First-principles data

| formula | theory | Hirshfeld charge on Ir in the product [e] |
|---|---|---|
| vapor-phase oxidative addition (OA) step IrCl3 + HI → IrHCl3I | ωB97X-D3(BJ) | 0.21 |